The reaction [C2H5O]* + Hf(NMe2)4 → NMe2* + [C2H5O]Hf(NMe2)3 (Hf(NMe2)4 = tetrakis(dimethylamido)hafnium) at a full inhibitor layer of ethanol (bound by EtOH + OH* → C2H5O* + H2O; 3.4 per nm²) on amorphous MoO3 slab with a surface OH density of 4.1 per nm², modeling the native oxide on molybdenum (1.46 nm² cell, gas at 10 Pa) was studied in transition-state theory on HSE06-D3(BJ)//r2SCAN+rVV10 (remark: not checked against measurements; from a constrained structure, not a true saddle; one patch of a glass that a learned potential made; with estimated vibrations), where its Arrhenius E_a of the reaction from the adsorbed state at 250 °C equals 0.41 eV, its lg(k/s⁻¹) for the reaction starting from the adsorbed state, 250 °C equals 9.2, its common logarithm of the rate coefficient for the reverse process (per second) at 250 °C equals 4.5 and its log10 of the reaction probability at 250 °C equals 0.0.
The reaction O-[C5H13O2Si]* + Mo(NtBu)2(NMe2)2 → O-Mo(NtBu)2(NMe2)* + [C5H13O2Si]NMe2 (Mo(NtBu)2(NMe2)2 = bis(tert-butylimido)bis(dimethylamido)molybdenum) at a full inhibitor layer of trimethoxy(propyl)silane (bound by Si(nPr)(OMe)3 + H* → SiC5H13O2* + CH4O; 2.8 per nm²), less one molecule per cell, on amorphous SiO2 surface with an OH density of 4.1 nm⁻² (1.45 nm² cell, gas at 10 Pa) was studied in transition-state theory on rev-vdW-DF2//r2SCAN+rVV10 (remark: not checked against measurements; an unconfirmed saddle; one patch of a glass that a learned potential made; the separated products may be too high; the slab has a lower form; with estimated vibrations), where its log10 of the net turnover frequency in s⁻¹ at 150 °C, neglecting competing reactions equals -26.9, its log10 of the net turnover frequency in s⁻¹ at 250 °C, neglecting competing reactions equals -22.9 and its log10 of the net turnover frequency in s⁻¹ at 350 °C, neglecting competing reactions equals -20.2.
Within GGA-PBEsol, a single Cu adatom on Cu(100) with Ir in a quarter of its top layer (remark: not checked against measurements; the adatom is partly embedded, or the surface buckles under it; the added element's arrangement is assumed) is found to have a lowest hopping diffusion barrier of 0.486 eV.
An O atom (bonded to 1 In, 1 Ga and 2 Zn; 2.57 Å from the defect) at interstitial H (charge -1; as H on metal; nearest metals Ga at 1.5 Å, Zn at 2.7 Å, Ga at 2.8 Å, Ga at 3.0 Å and In at 3.0 Å) in low-density a-InGaZnO4 (ρ = 5.24 g/cm³) was studied in r²SCAN (remark: not checked against measurements; a learned potential made the glass; usually not the lowest form at this charge; without the cell's charged background, about 0.2 eV higher per unit of positive charge; with the core hole its sign may differ), where its initial-state O 1s binding energy relative to the average for oxygen in the defect-free film equals -0.57 eV and its O 1s binding energy shift in the initial-state approximation, relative to the same atom without the defect equals -0.12 eV.
a single gas-phase pair of neutral Kr and Bi atoms (lowest electronic state found, relative to the separate atoms) was studied in scalar-relativistic LDA (remark: not checked against measurements; lacks spin-orbit coupling, which matters here), where its potential energy of interaction with the atoms 3 Å apart equals 0.263 eV, its potential energy of interaction with the atoms 3.25 Å apart equals 0.055 eV, its potential energy of interaction with the atoms 3.5 Å apart equals -0.027 eV and its potential energy of interaction with the atoms 3.75 Å apart equals -0.051 eV.
Within HSE06-D3//r2SCAN+rVV10, TMA adsorbed on Si(100)-(2×1) with one H on each dimer atom (coverage 0.85 per nm², intact) (remark: not checked against measurements) is found to have an adsorption energy referenced to half a gas-phase Al2Me6 dimer of -0.11 eV.
Within transition-state theory on rev-vdW-DF2//r2SCAN+rVV10, the reaction [I]* + HfCp(NMe2)3 → NMe2* + [I]Hf(C5H5)(NMe2)2 (HfCp(NMe2)3 = (cyclopentadienyl)tris(dimethylamido)hafnium) at a full inhibitor layer of iodoethane (bound by EtI → C2H5* + I*; 1.7 per nm²), less one molecule per cell, on amorphous HfO2 surface with an OH density of 6.7 nm⁻² (1.19 nm² cell, gas at 10 Pa) (remark: not checked against measurements; in the adsorbed product the ligand only bridges to the surface; one patch of a glass that a learned potential made; other bonds change too; with estimated vibrations) is found to have a log10 of the net turnover frequency in s⁻¹ at 150 °C, neglecting competing reactions of -9.6, a log10 of the net turnover frequency in s⁻¹ at 250 °C, neglecting competing reactions of -8.5 and a log10 of the net turnover frequency in s⁻¹ at 350 °C, neglecting competing reactions of -7.7.
Within ωB97M-V//ωB97X-D3(BJ), gaseous RuCl2⁻ (anion of: ruthenium dichloride) is found to have a spin multiplicity of the ground state of 4.